Simulation summary

r2SCAN+rVV10 gives the etch step H2O2(g) → H2O (near the surface, with no covalent bond to it) + O (on a further Ge and its neighbour Ge), with the surface's Ge-Ge and Ge-Ge parted (the first reaction of H2O2 near the Ge-Ge back bond of (*Ge)(*Si)(*SiH)GeH) on (100) surface of Si0.5Ge0.5 in the 2×1 reconstruction with one H at each end of every dimer (near the site: one Ge that starts bonded to Si at 2.38, Ge at 2.44, Ge at 2.44 and Ge at 2.46 Å, 1.22 nm² cell) (remark: one random arrangement of the alloy) a scissile O–O bond length in the transition-state geometry of 1.86 Å and a lower bound for the imaginary wavenumber at the transition state of 496 cm⁻¹.